Calculated properties

MgCaF4 in Cmmm, substitutional Li on the Mg site (LiMg), 1 in every 4 substituted by PET-OMat-S (machine-learned potential) => substitution energy 5.03 eV
EuGe2-type strontium digermanide, substitutional Ba on the Sr site (BaSr), 1 in every 9 substituted by DFT (r2SCAN) (remark: doubtful: it includes the strain energy of another functional's geometry) => substitution energy 0.10 eV
MoSnS2Se2 in P3m1, substitutional Sb on the Sn site (SbSn), 1 in every 4 substituted by r²SCAN+rVV10 (remark: doubtful: it includes the strain energy of another functional's geometry) => substitution energy 0.88 eV
sodium niobium oxide (NaNbO3) in R3c, substitutional Li on the Na site (LiNa), 1 in every 8 substituted by DFT (PBEsol) (remark: doubtful: it includes the strain energy of another functional's geometry) => substitution energy -0.02 eV